the aqueous half-reaction [GeF2(OH)2(H2O)2] + 2 e⁻ ⇌ [GeOF2]²⁻ + 3 H2O by DLPNO-CCSD(T)/CBS//B3LYP-D4 plus ωB97M-V/SMD solvation with no outer waters and a literature proton hydration energy (remark: the same calculation in ωB97M-V/SMD missed its lab check; the method's mean absolute error on like measurements is 0.29 V) => E° vs SHE -0.72 V
Si0.5Ge0.5(100)-(2×1):H surface (one H per dimer atom), reaction Si-H* + SiCl4 → Si-SiCl3* + HCl (ligand exchange on a hydrogen-ended surface), in-plane supercell area 1.22 nm² by HSE06-D3(BJ)//r2SCAN+rVV10 (remark: not checked against measurements; one random arrangement of the alloy) => binding energy before reaction (negative if bound) -0.46 eV, reaction energy ΔE, separated reactants → separated products 0.16 eV, reaction energy ΔE, separated reactants → adsorbed products (before desorption) -0.06 eV, energy of desorption of the gaseous product 0.22 eV
BSG oxide with a 4:15 B-to-Si atomic ratio (simulation cell Si30B8O72), one H2O molecule, at one cell's bottleneck, in a ring of 8 Si, 2 B and 10 O atoms, centred 2.24 Å from the nearest atom of the undisturbed glass, closest contact H to O 2.07 Å by rev-vdW-DF2 on r2SCAN+rVV10 geometries (remark: not checked against measurements; the glass is a bond-switching model) => permeation energy barrier ΔE_perm (top of the easiest pathway through the glass, with the free gas as zero) -0.05 eV, diffusion barrier (highest point on the lowest-barrier path through the glass, relative to the lowest-energy site) 0.43 eV
Ag(100) slab, initially bare, with O surface coverage of 3.0 atoms per square nanometre, 1.33 nm² slab cell by r2SCAN+rVV10 => broken back-bond count per simulation cell 0